Compound & Case & Method & Remark & Result \\
\hline
amorphous InGaZnO4 of low density (5.24 g/cm³) & O atom (bonded to 2 In and 2 Zn; 3.83 Å from the defect) at an O vacancy (charge +2; the missing O was bonded to 2 In and 2 Zn; nearest metals In at 2.0 Å, Zn at 2.2 Å, Zn at 2.3 Å, Ga at 3.4 Å and Ga at 3.8 Å) & r2SCAN & not checked against measurements; a learned potential made the glass; includes a lasting rearrangement of the glass; without the cell's charged background, about 0.2 eV higher per unit of positive charge; with the core hole its sign may differ & O 1s binding energy shift without final-state effects, relative to the O average in the defect-free film 0.00 eV; O 1s binding energy shift without final-state effects, relative to the same atom in the absence of the defect 0.29 eV \\
amorphous SiO2 with 4.1 OH per nm² & tetrakis(dimethylamido)molybdenum adsorbed on a full inhibitor layer of (dimethylamino)trimethylsilane (bound by SiMe3(NMe2) + H* → SiC3H9* + C2H7N; 2.8 per nm²), 1.45 nm² cell, gas at 10 Pa & transition-state theory on optB88-vdW//r2SCAN+rVV10 & not checked against measurements; one patch of a glass that a learned potential made; the slab has a lower form; with estimated vibrations & log10 θ$_{eq}$ of the intact molecule at 250 °C, neglecting reactions -8.1 \\